## ScGaO$_{3}$ (space group P6$_{3}$/mmc)
PBEsol results
volume per atom: 11.0 A^3/atom

## As$_{2}$Pd (space group I4/mmm)
vdW-DF-C09 results
remark: without LO-TO splitting
highest phonon wavenumber at q = 0 (without LO–TO splitting): 160 cm⁻¹

## zinc-blende mercury selenide, under biaxial strain of +1.2% in the (001) plane
r2SCAN results
computed bandgap energy: 0.00 eV
observed: unstrained HgSe (F-43m): band gap = 0.0 eV (zero-gap material)

## TlGaSeTe (space group R3m)
RPBE+D3 results
formation energy: -0.29 eV/atom

## Si$_{2}$GeO$_{6}$ (space group C2)
GLLB-SC results
remark: doubtful
m$_{h}$* (harmonic average over directions): 3.723 m₀

## ordered Ga$_{0.5}$Al$_{0.5}$N (space group P3m1), uniaxially strained by +1% along [0001]
PBEsol results
average electron effective mass: 0.24 m₀

## GeSiO4 (space group Cmmm), +1% uniaxial strain along [010]
PET-OMat-S (machine-learned potential) results
volume per atom: 8.9 A^3/atom

## Rb$_{2}$CaH$_{2}$Cl$_{2}$ (space group P4/mmm), at the lattice parameters of K$_{2}$CaH$_{2}$Cl$_{2}$
PBE+D3(BJ) results
computed minimum vertical band gap: 3.695 eV